Simulation summary

Compound & Space group & Functional & Result \\
\hline
YMnGa4 & No. 51 & r²SCAN & main component Vzz of the EFG tensor at Y 3.91 ×10²¹ V/m²; ηQ(Y) 0.06; main component Vzz of the EFG tensor at Mn -1.59 ×10²¹ V/m²; ηQ(Mn) 0.03; unsigned quadrupole coupling constant (QCC) of Mn 12.7 MHz; highest-frequency Mn NQR line 3.82 MHz \\
C18H14N4O2 & No. 2 & r2SCAN+rVV10 & main component Vzz of the EFG tensor at O -15.8 ×10²¹ V/m²; ηQ(O) 0.13; unsigned quadrupole coupling constant (QCC) of O 9.80 MHz; highest-frequency O NQR line 2.93 MHz \\
C6H8FeN8O2S2 & No. 15 & r2SCAN+rVV10 & main component Vzz of the EFG tensor at Fe 20.5 ×10²¹ V/m²; ηQ(Fe) 0.37; main component Vzz of the EFG tensor at O -15.1 ×10²¹ V/m²; ηQ(O) 0.66; unsigned quadrupole coupling constant (QCC) of O 9.37 MHz; highest-frequency O NQR line 2.62 MHz \\
C32H30Mn2N2O10 & No. 2 & r2SCAN+rVV10 & main component Vzz of the EFG tensor at N -7.51 ×10²¹ V/m²; ηQ(N) 0.19; unsigned quadrupole coupling constant (QCC) of N 3.71 MHz; highest-frequency N NQR line 2.96 MHz; main component Vzz of the EFG tensor at Mn 3.20 ×10²¹ V/m²; ηQ(Mn) 0.71 \\
α-In(IO3)3 & - & r²SCAN & main component Vzz of the EFG tensor at In 1.88 ×10²¹ V/m²; ηQ(In) 0.00; unsigned quadrupole coupling constant (QCC) of In 35.1 MHz; highest-frequency In NQR line 5.85 MHz; main component Vzz of the EFG tensor at I -55.4 ×10²¹ V/m²; ηQ(I) 0.24 \\
Ca2AgIn & No. 123 & r²SCAN & main component Vzz of the EFG tensor at In 4.78 ×10²¹ V/m²; ηQ(In) 0.00; unsigned quadrupole coupling constant (QCC) of In 89.2 MHz; highest-frequency In NQR line 14.9 MHz \\
Ba12IrAg6 & No. 148 & r²SCAN & main component Vzz of the EFG tensor at Ag 5.33 ×10²¹ V/m²; ηQ(Ag) 0.62 \\
Ir2ZnGa2 & P4/mbm & r²SCAN & main component Vzz of the EFG tensor at Zn 11.4 ×10²¹ V/m²; ηQ(Zn) 0.00; unsigned quadrupole coupling constant (QCC) of Zn 33.7 MHz; highest-frequency Zn NQR line 10.1 MHz; main component Vzz of the EFG tensor at Ga -6.33 ×10²¹ V/m²; ηQ(Ga) 0.60 \\
CaLaAuTe3 & No. 12 & r2SCAN+rVV10 & main component Vzz of the EFG tensor at Ca -1.55 ×10²¹ V/m²; ηQ(Ca) 0.52; unsigned quadrupole coupling constant (QCC) of Ca 1.53 MHz; highest-frequency Ca NQR line 0.319 MHz; main component Vzz of the EFG tensor at La 2.29 ×10²¹ V/m²; ηQ(La) 0.36 \\
MgCu2Ga & No. 194 & r²SCAN & main component Vzz of the EFG tensor at Mg -0.76 ×10²¹ V/m²; ηQ(Mg) 0.00; unsigned quadrupole coupling constant (QCC) of Mg 3.64 MHz; highest-frequency Mg NQR line 1.09 MHz; main component Vzz of the EFG tensor at Cu -1.12 ×10²¹ V/m²; ηQ(Cu) 0.00 \\
Y3AlSi2 & No. 62 & r²SCAN & main component Vzz of the EFG tensor at Al -0.92 ×10²¹ V/m²; ηQ(Al) 0.52; unsigned quadrupole coupling constant (QCC) of Al 3.27 MHz; highest-frequency Al NQR line 0.936 MHz \\
La3Ni2Ga3 & No. 189 & r²SCAN & main component Vzz of the EFG tensor at La 9.28 ×10²¹ V/m²; ηQ(La) 0.94; unsigned quadrupole coupling constant (QCC) of La 46.2 MHz; highest-frequency La NQR line 8.96 MHz; main component Vzz of the EFG tensor at Ni 7.70 ×10²¹ V/m²; ηQ(Ni) 0.00 \\